DFT results

Sc₂SbTe in R3̄m, No. 166 by GAM => volume 26.2 Å³/atom